With DFT (r2SCAN), we obtain for SnHg4SeTe4 (Imm2) a formation energy from the elements of -0.16 eV per atom. Calculations on HfNb2Ga4 (Immm) with hybrid DFT (HSE06) yield a formation energy from the elements of -0.40 eV per atom. Calculations on BeCu₂PbTe₄ (beryllium copper lead telluride) (Ama2) with optPBE-vdW (remark: doubtful: it includes the strain energy of another functional's geometry) yield a formation energy from the elements of -0.12 eV per atom. With BLYP, we obtain for Sc2YAlN4 (Cmm2) (remark: doubtful: it includes the strain energy of another functional's geometry) a formation energy from the elements of -1.80 eV per atom. With DFT (PBEsol), we obtain for SnPb3S2SeTe (I4mm) a formation energy from the elements of -0.44 eV per atom. Calculations on Ga₂AlSbSe₃ (Cm) with PET-MAD-S 1.6 (machine-learned potential) yield a formation energy from the elements of -0.61 eV per atom. With TM, we obtain for the Ir-Co-Ni compound IrCo₅Ni₄ (P3m1) (remark: doubtful: it includes the strain energy of another functional's geometry) a formation energy from the elements of 0.06 eV per atom. With DFT-LDA, we obtain for WMo2S3Se3 (Cm) (remark: doubtful: it includes the strain energy of another functional's geometry) a formation energy from the elements of -0.88 eV per atom. Calculations on BaMnBi₂O₈ (barium manganese bismuth oxide) (C2/m) with hybrid DFT (HSE06) yield a formation energy from the elements of -1.23 eV per atom. Calculations on Zr₄FeNiSb₂ (zirconium iron nickel antimonide) (Pm) with DFT (r2SCAN) yield a formation energy from the elements of -0.54 eV per atom. Calculations on Ta₂WGe₂ (tantalum tungsten germanide) (P4/mbm) with DFT (r2SCAN) yield a formation energy from the elements of -0.11 eV per atom. With DFT (r2SCAN), we obtain for the Fe-Ni compound Fe₃Ni₇ (C2/m) a formation energy from the elements of -0.11 eV per atom.